Computed values

1. K2NaCrCl6 (Fm-3m): r2SCAN+U+rVV10 nearest neighbours (Cr–Cl) 2.34 Å, nearest neighbours (Na–Cl) 2.64 Å, nearest neighbours (K–Cl) 3.53 Å
2. Mg2HfAl5 (I4/mmm): DFT (r2SCAN) nearest neighbours (Al–Al) 2.84 Å, nearest neighbours (Hf–Al) 2.84 Å, nearest neighbours (Mg–Mg) 2.84 Å
3. K3Rh2O6 (R-3): DFT (r2SCAN) nearest neighbours (Rh–O) 1.98 Å, nearest neighbours (K–O) 2.63 Å
4. C7H4Cl4FGaO (P21/m): r2SCAN+rVV10 nearest neighbours (Ga–Cl) 2.14 Å
5. Tl3Tb2YTe6 (C2/m): r2SCAN+rVV10 nearest neighbours (Tb–Te) 3.09 Å, nearest neighbours (Y–Te) 3.09 Å, nearest neighbours (Tl–Te) 3.43 Å
6. Y2Ag3MgSe6 (C2/m): DFT (r2SCAN) nearest neighbours (Mg–Se) 2.69 Å, nearest neighbours (Ag–Se) 2.74 Å, nearest neighbours (Y–Se) 2.83 Å
7. Sr3Cr2ZrO9 (C2): r2SCAN+U nearest neighbours (Cr–O) 1.87 Å, nearest neighbours (Zr–O) 2.04 Å, nearest neighbours (Sr–O) 2.68 Å
8. Sc10Sn4N3 (I4/mmm): DFT (r2SCAN) nearest neighbours (Sc–N) 2.21 Å, nearest neighbours (Sc–Sn) 3.02 Å
9. WNi3Pd2 (Cmmm): DFT (r2SCAN) nearest neighbours (W–Ni) 2.53 Å, nearest neighbours (Ni–Pd) 2.56 Å
10. Rb2CdSbH (P2_1/m): r2SCAN+rVV10 nearest neighbours (Cd–H) 1.87 Å, nearest neighbours (Cd–Sb) 2.78 Å, nearest neighbours (Rb–H) 2.91 Å
11. Ca2ZnGe2 (C2/m): DFT (r2SCAN) nearest neighbours (Zn–Ge) 2.56 Å, nearest neighbours (Ge–Ge) 2.59 Å, nearest neighbours (Ca–Ge) 3.09 Å
12. Mg5Pt6Cu (Immm): DFT (r2SCAN) nearest neighbours (Mg–Pt) 2.67 Å, nearest neighbours (Pt–Cu) 2.70 Å
13. Mg2MnRh3 (Cmmm): DFT (r2SCAN) nearest neighbours (Mn–Rh) 2.60 Å, nearest neighbours (Mg–Rh) 2.63 Å
14. Tl2U2S5 (Cmce): r2SCAN+rVV10 nearest neighbours (U–S) 2.69 Å, nearest neighbours (Tl–S) 3.14 Å
15. Y2ZrInN (P4/mmm): DFT (r2SCAN) nearest neighbours (Zr–N) 2.24 Å, nearest neighbours (Y–N) 2.42 Å, nearest neighbours (Y–In) 3.30 Å
16. Zr3Tc2Au (P4/mmm): DFT (r2SCAN) nearest neighbours (Zr–Tc) 2.79 Å, nearest neighbours (Zr–Au) 2.98 Å
17. Ba2GaSnAs (P2_1/m): r2SCAN+rVV10 nearest neighbours (Ga–As) 2.38 Å, nearest neighbours (Ga–Sn) 2.71 Å, nearest neighbours (Ba–As) 3.13 Å
18. La9Ni5O19 (Fmm2): r2SCAN+U nearest neighbours (Ni–O) 1.88 Å, nearest neighbours (La–O) 2.31 Å
19. Rb3Hg2NiCl9 (P-3m1): r2SCAN+U+rVV10 nearest neighbours (Ni–Cl) 2.41 Å, nearest neighbours (Hg–Cl) 2.62 Å, nearest neighbours (Rb–Cl) 3.60 Å
20. NaLi2PuCl6 (R3): r2SCAN+U nearest neighbours (Li–Cl) 2.49 Å, nearest neighbours (Pu–Cl) 2.73 Å, nearest neighbours (Na–Cl) 2.76 Å
21. KPaVO5 (C2/c): DFT (r2SCAN) nearest neighbours (V–O) 1.78 Å, nearest neighbours (Pa–O) 2.12 Å, nearest neighbours (K–O) 2.59 Å
22. LaRhIrGa2 (P4/nmm): DFT (r2SCAN) nearest neighbours (Rh–Ga) 2.48 Å, nearest neighbours (Ir–Ga) 2.51 Å, nearest neighbours (La–Rh) 3.26 Å
23. Li3NpTi2Se6 (C2/m): DFT (r2SCAN) nearest neighbours (Ti–Se) 2.63 Å, nearest neighbours (Li–Se) 2.65 Å, nearest neighbours (Np–Se) 2.86 Å
24. Cs2Ag2USe4 (C2/m): r2SCAN+rVV10 nearest neighbours (Ag–Se) 2.64 Å, nearest neighbours (U–Se) 2.84 Å, nearest neighbours (Cs–Se) 3.59 Å